First-principles data

| crystal | symmetry | system | functional | remark | result |
|---|---|---|---|---|---|
| amorphous Ga-Zn oxide (Ga:Zn = 1:2) | - | O atom (bonded to 3 Zn; 3.14 Å from the defect) at an O vacancy holding one H (charge +1; as H on metal; the missing O was bonded to 1 Ga and 3 Zn; nearest metals Zn at 1.8 Å, Zn at 1.9 Å, Zn at 2.8 Å, Ga at 3.0 Å and Zn at 3.2 Å) | LAK on r2SCAN geometries | such values missed their lab check; a learned potential made the glass; includes a lasting rearrangement of the glass; the sign means little, as η is near 1 | C_Q (e²qQ/h) of ¹⁷O -3.77 MHz |
| aqueous-phase oxidation of SiH(SiH3)2-SiH3 (a model cluster for silicon) by HO2⁻ at the Si-Si bond | - | 1 extra explicit H2O, 1 M etchant, multistep oxidation | r2SCAN-D4/SMD//B3LYP-D4 | this method missed its lab check; in ωB97M-V/SMD it lies below a neighboring minimum, so is no barrier from that side; with so few waters the separated reactants lie too high, so the etchant seems too reactive | ΔG of TS1 for Si-O bond formation at 25 °C with respect to the separate reactants 25.8 kJ/mol |
| substitutional Mn on Si sites at the Σ11 (113)[1-10] symmetric tilt grain boundary of fluorite-type NiSi2 | - | A = 0.72 nm² per solute | RPBE | not checked against measurements; the cut leaves faces that lie above the crystal's plain ones | ΔW_sep per solute atom (Rice-Wang), as-cleaved solute site, negative for embrittlement 1.39 eV |
| β-Si3N4(0001) with 6.0 NH2 and 6.0 NH per nm² | - | band of the C-C stretch of CH2 bonded to C and Ru (mixed with the umbrella of CH3 bonded to C; scissor of CH2 bonded to C and Ru; the higher in wavenumber of 2 such; one mode per cell) at the reacting site after the step Ru(dmbd)(CO)3 → Ru(dmbd)(CO)2* + CO (dmbd = 2,3-dimethylbutadiene), 1.5 nm² cell | DFT (PBEsol) | not checked against measurements; the product may have lower forms | out-of-plane IR intensity per cell 1.0 km/mol |
| cobalt disilicide (CoSi2) | Fm-3m | (111) cleavage through a layer of substitutional Fe on Co sites, C1 fluorite type, Fe density 2.05 nm⁻² (1/4 planar primitive cells), cell kept neutral, split between atomic planes 1.53 Å apart, Si as the outermost layer on each side | DFT (r2SCAN) | not checked against measurements | change in relaxed work of separation per Fe atom (bulk-to-surface segregation energy, negative if embrittling) -0.13 eV; relative change in relaxed W_sep vs. the pure crystal -1.3 %; ideal work of separation to form two relaxed surfaces 3.31 J/m2 |
| zinc-blende Si0.5Ge0.5 | - | Au_Si, an ordered alloy, charge +1, spin 1, about C1 symmetry, nucleus: Si with 4 Ge at 2.38 to 2.42 Å, 3.98 Å from the atom with the most spin | PBEsol on HSE06 geometries | the ground state is unsure; the isotropic part lacks core polarization | isotropic ²⁹Si hyperfine parameter A_iso -5.23 MHz; ²⁹Si anisotropic hyperfine parameter b (with A∥ = a + 2b) -1.70 MHz |
| rutile tin(IV) oxide | - | Ca_Sn, net magnetization 2 μB (q = 0), 1 μB (q = -1) | HISS | such barriers missed their lab check, and real ones can be far lower | ΔEb for e⁻ capture (Marcus), initial charge state 0 0.21 eV; Marcus activation energy for hole capture by the defect in charge state -1 0.00 eV |
| gaseous BOI | - | name: iodooxoboron | G0W0@ωB97X-D3(BJ)//ωB97X-D3(BJ) | - | vertical ionization energy from occupied level 1 (counted from the HOMO, degenerate levels as one) 11.3 eV; vertical ionization energy from occupied level 2 (counted from the HOMO, degenerate levels as one) 13.5 eV; vertical ionization energy from occupied level 3 (counted from the HOMO, degenerate levels as one) 14.4 eV; vertical ionization energy from occupied level 4 (counted from the HOMO, degenerate levels as one) 15.6 eV |